{"formula": "short-circuited Rh(111)/wurtzite AlN(0001)/Rh(111) capacitor", "case": "8 cation layers thick, fcc Rh strained to match the film, abrupt interfaces, single domain", "xc": "PBEsol on r2SCAN+rVV10 geometries", "remark": "the same calculation in HSE06 missed its lab check", "electron barrier (interface that the polarization points away from) [eV]": 2.85, "electron barrier (interface that the polarization points toward) [eV]": 2.80, "hole barrier (interface that the polarization points away from) [eV]": 1.37, "hole barrier (interface that the polarization points toward) [eV]": 1.42}
{"formula": "splitting of chemisorbed SiCl2I2 into adsorbed SiClI2 and a chlorine adatom on Si-terminated CoSi2(111)", "xc": "RPBE//rev-vdW-DF2", "remark": "the reactant is unbound in this method, so this means little", "activation barrier from the adsorbed reactant [eV]": 1.22}
{"formula": "clean Cu(111)", "case": "reaction [C2H3O2]* + Hf(MeCp)2Me(OMe) → Me* + [C2H3O2]Hf(MeCp)2(OMe)* (Hf(MeCp)2Me(OMe) = methoxo(methyl)bis(methylcyclopentadienyl)hafnium) at a full inhibitor layer of acetic acid (bound by AcOH → C2H3O2* + ½ H2; 6.7 per nm²), surface cell area 1.48 nm²", "xc": "r2SCAN+rVV10", "remark": "not checked against measurements; a product has no bond to the surface, and might desorb", "reaction energy (from the separated reactants to the adsorbed products) [eV]": -0.83}
{"formula": "interstitial oxygen in a stack of amorphous SiO2 sandwiched between Pt(111) electrodes", "case": "1.0 Å from the outermost atomic plane of the electrode at interface 2, 9.9×10¹³ cm⁻²", "xc": "LAK", "remark": "one site in one model; run without spin; not checked against measurements", "formation energy at the electrode's Fermi level (against O2 molecules) [eV]": -1.14}
{"formula": "polar orthorhombic HfO2 (space group Pca2₁)", "case": "(111) orientation, -3% biaxial strain, uniform P reversal, SA pathway (O across the cation planes) via Pbcm", "xc": "r2SCAN+rVV10", "volume per cation site (at the transition state) [Å³]": 31.40, "calculated band gap (at the transition state) [eV]": 5.04}
{"formula": "otherwise clean InP(110)", "case": "reaction CH3* → CH3(g) (desorption of a radical) at a surface In atom, a neighbouring P bears nothing, 1.47 nm² cell", "xc": "RPBE//r2SCAN+rVV10", "remark": "not checked against measurements", "desorption energy [eV]": 0.73}
{"formula": "Mg-doped monoclinic Hf0.5Zr0.5O2 (P21/c) with Mg on 6.25% of cation sites and charge-compensating vacancies on 3.12% of O sites", "case": "stress-free, Hf15Zr15Mg2O62 SQS supercell, one configuration", "xc": "r2SCAN+rVV10", "mean Bader charge of Mg [e]": 1.77, "mean Bader charge of Hf [e]": 2.71, "mean Bader charge of Zr [e]": 2.68, "mean Bader charge of O [e]": -1.36}
{"formula": "amorphous phase of In-Ga-Zn-O with 1:3:2 cation stoichiometry", "case": "O atom (neighbours Ga at 1.84 Å (which has 4 O), Ga at 1.86 Å (5 O), Zn at 1.91 Å (5 O)), quenched structure 3, no defects, broadening of 1 eV, energy axis shifted so the ZnO peak matches experiment", "xc": "r2SCAN with a full core hole", "remark": "not checked against measurements; a learned potential made the glass", "peak cross-section of the O K-edge absorption (1st of 3 peaks) [Mb]": 1.00, "peak cross-section of the O K-edge absorption (2nd of 3 peaks) [Mb]": 0.74, "peak cross-section of the O K-edge absorption (3rd of 3 peaks) [Mb]": 0.40}
{"formula": "oxygen atom adsorbed on the (111) surface of rhodium", "case": "least strongly bound atom of the O adlayer (5.3 nm⁻², 3 per cell), lowest-energy site, other adatoms remaining on the surface", "xc": "rev-vdW-DF2", "vibrational frequency of O in the fixed host (lowest of three modes) [cm⁻¹]": 341, "vibrational frequency of O in the fixed host (middle of three modes) [cm⁻¹]": 342, "vibrational frequency of O in the fixed host (highest of three modes) [cm⁻¹]": 504}
{"formula": "removal of one neutral hydrogen atom from gaseous RuH3⁻ to leave RuH2⁻", "xc": "ωB97M-V//ωB97X-D3(BJ)", "remark": "not checked against measurements; a ground state's spin is unsure", "dissociation energy at 0 K [eV]": 2.49}
{"formula": "interface model of orthorhombic Hf0.5Zr0.5O2(100) on a-SiO2", "case": "Zr atom (bonded to 6 O at 1.97 to 2.25 Å; 2.4 Å from the defect's centre; 1.1 Å into the orthorhombic Hf0.5Zr0.5O2 from the interface) at an O vacancy (charge +2; 0.3 Å into the orthorhombic Hf0.5Zr0.5O2 from the interface) in a stack", "xc": "PBEsol ΔSCF on HSE06 geometries", "remark": "atoms' shifts narrowly missed their lab check; one small model of the interface; the alloy is an ordered stand-in; includes a wider rearrangement of the stack; atoms move off their sites; the defect has rebonded away from its first site", "core-level Zr 3d binding-energy shift (relative to the mean line inside the orthorhombic Hf0.5Zr0.5O2 without the defect) [eV]": 0.48, "initial-state part of the Zr 3d shift (relative to the mean line inside the orthorhombic Hf0.5Zr0.5O2 without the defect) [eV]": 0.32, "final-state (screening) part of the Zr 3d shift (relative to the mean line inside the orthorhombic Hf0.5Zr0.5O2 without the defect) [eV]": 0.16}
{"formula": "aqueous cleavage of the Sn-O bond of Sn(OH)3-OGa(OH)2(H2O) (a cluster model of an oxide of In, Ga, Zn or Sn, such as IGZO or ITO) by acid hydrolysis with H3O⁺", "case": "3 additional explicit water molecules, 1 M etchant, hydrolysis", "xc": "ωB97M-V/C-PCM//B3LYP-D4", "remark": "this method missed its lab check; the change with temperature is unreliable; the metal has fewer neighbors than in many solids, so may react far more easily than its film; the metal may hold too few waters; ωB97M-V's barriers on metals are below measured ones; forms with a further bridge, which can be much lower, were left out", "log10 of the Eyring rate per bond in s⁻¹ (80 °C, 1 mol/L of etchant)": 6.3, "log10 of the Eyring rate per bond in s⁻¹ (160 °C, 1 mol/L of etchant)": 7.5}
{"formula": "gaseous CF3Cl", "case": "name: chlorotrifluoromethane", "xc": "B2GP-PLYP-D3(BJ)//ωB97X-D3(BJ)", "remark": "not checked against measurements", "adiabatic electron affinity (the anion is much stretched) [eV]": 0.45}
{"formula": "tungsten substituted for one titanium atom lying 1.3 Å beneath the aluminum-terminated (110) surface of gamma TiAl", "case": "indices in the basis of the four-atom cell's lattice vectors", "xc": "r2SCAN+rVV10 on rescaled rev-vdW-DF2 geometries", "remark": "the same calculation in rev-vdW-DF2 missed its lab check on pure metals; the slab may have a lower magnetic state", "substitution energy (W taken from solid W, Ti returned to solid Ti) [eV]": 0.75, "segregation energy (from the like site 4.2 Å deep, negative if this site is favored) [eV]": 0.07}
{"formula": "bcc W", "case": "substitutional Hf impurity (HfW)", "xc": "DFT-PBEsol", "remark": "this method missed its lab check", "isotropic principal value of the elastic dipole (positive if it expands the crystal) [eV]": 6.7}
{"formula": "a-TiO2 with a surface OH coverage of 4.1 per nm²", "case": "reaction O-H* + MoCl5 → O-MoCl4* + HCl at a full inhibitor layer of trimethoxy(propyl)silane (bound by Si(nPr)(OMe)3 + H* → SiC5H13O2* + CH4O; 2.0 per nm²), 1.46 nm² surface unit cell, gas-phase pressure of 10 Pa", "xc": "transition-state theory on optB88-vdW//r2SCAN+rVV10", "remark": "not checked against measurements; from a constrained structure, not a true saddle; one patch of a glass that a learned potential made; with estimated vibrations", "Arrhenius activation energy of the reaction from the adsorbed state (400 °C) [eV]": 0.80, "log10 of the rate constant of the reaction from the adsorbed state in s⁻¹ (400 °C)": 5.2, "log10 of the reaction probability per collision (400 °C)": -5.2}
{"formula": "c-Si", "case": "S–B complex (SSi–BSi), charge 0, spin 1/2, about C3v symmetry, nucleus: B with 3 Si at 2.02 Å, part of the defect and with the most spin", "xc": "hybrid DFT (HSE06)", "remark": "probably depends on the cell's size; in a test radical the isotropic part was over 25% off the all-electron value", "principal ¹¹B hyperfine value (smallest in size) [MHz]": 13.4, "principal ¹¹B hyperfine value (middle in size) [MHz]": 13.4, "principal ¹¹B hyperfine value (largest in size) [MHz]": 57.7, "core-polarization part of the isotropic ¹¹B hyperfine coupling [MHz]": -20.0}
{"formula": "an antiparallel bilayer of WS2 on MoS2 in AbA BaB stacking", "case": "sites lettered from the bottom, anions in capitals, strained to a common lattice, doped by two symmetric gates, carriers at 300 K, atoms held fixed, steps are vacuum above minus below, each extrapolated to the plane midway between the outermost atoms", "xc": "r2SCAN+rVV10", "remark": "this method missed its lab check", "electrostatic potential step with 3×10¹³ holes per cm² [mV]": 88.8, "electrostatic potential step with 1×10¹³ holes per cm² [mV]": 53.8, "electrostatic potential step with 0.3×10¹³ holes per cm² [mV]": 38.2, "electrostatic potential step with no carriers [mV]": 30.9, "electrostatic potential step with 0.3×10¹³ electrons per cm² [mV]": 61.6, "electrostatic potential step with 1×10¹³ electrons per cm² [mV]": 132.6}
{"formula": "4H-SiC(0001) with 1 ML of H (one atop each surface Si)", "case": "reaction Si-H* + BuSH → Si-SBu* + H2 (BuSH = butanethiol), 0.98 nm² surface unit cell, gas-phase pressure of 10 Pa", "xc": "transition-state theory on ωB97M-V//r2SCAN+rVV10", "remark": "r2SCAN+rVV10 missed its lab check on sticking probabilities; on the hexagonally stacked one of this polytype's two terraces", "Arrhenius activation energy of the reaction from the adsorbed state (250 °C) [eV]": 2.40, "log10 of the rate constant of the reaction from the adsorbed state in s⁻¹ (250 °C)": -11.4, "log10 of the reverse rate constant in s⁻¹ (250 °C)": -15.3, "log10 of the reaction probability per collision (250 °C)": -24.4}
{"formula": "a-SiO2 with a surface OH coverage of 4.1 per nm²", "case": "reaction O-H* + Mo(PhEt)2 → O-Mo(PhEt)(PhEt·H)* (Mo(PhEt)2 = bis(ethylbenzene)molybdenum) at a full inhibitor layer of trimethoxy(propyl)silane (bound by Si(nPr)(OMe)3 + H* → SiC5H13O2* + CH4O; 2.8 per nm²), surface cell area 1.45 nm²", "xc": "rev-vdW-DF2//r2SCAN+rVV10", "remark": "not checked against measurements; one patch of a glass that a learned potential made; the slab has a lower form", "reaction energy (from the separated reactants to the adsorbed products) [eV]": 2.64}
{"formula": "the gas-phase dissociative ionization e⁻ + MoCl4(NMe2) → MoCl4 + NMe2⁺ + 2 e⁻", "xc": "ωB97M-V//ωB97X-D3(BJ)", "remark": "not checked against measurements; a ground state's spin is unsure; the ion is taken intact, though it has a lower isomer", "thermochemical threshold energy at 0 K [eV]": 10.46}
{"formula": "Si40O40N18C10H14 model of amorphous SiOCN with 11 at.% hydrogen", "case": "reaction Si-N + H2O → Si-OH + H-N of one molecule with one Si-N bond, at an individual 1.73 Å Si–N linkage chosen for a low-lying transition state, target Si bearing 2 O, 1 N and 1 C, departing N shared by 3 Si at 107° and 135° to that linkage", "xc": "r2SCAN+rVV10", "remark": "the glass is a bond-switching model", "zero-point correction to the energy of the molecule beside the bond before it reacts (relative to the free gas and the empty glass) [eV]": 0.08}
{"formula": "SiBr3N(CH3)2(ads) on TaSi2(10-12) with Si termination", "xc": "r2SCAN+rVV10//rev-vdW-DF2", "remark": "the same calculation in rev-vdW-DF2 missed its lab check", "adsorption energy (negative if bound) [eV]": -0.81, "formation energy (against CH4(g), NH3(g), SiH4(g), HBr(g) and H2(g)) [eV]": -1.67}
{"formula": "vacuum-separated ZrO2 (100) slab containing 6 cation planes and constructed from the tetragonal structure (space group P42/nmc)", "case": "indexed with a = 3.6 Å, b = 3.6 Å, c = 5.2 Å, no adsorbates", "xc": "LDA on r2SCAN+rVV10 geometries", "remark": "not checked against measurements", "energy of the crystal that it was cut from relative to the bulk monoclinic (P21/c) phase [meV per cation]": 54.7}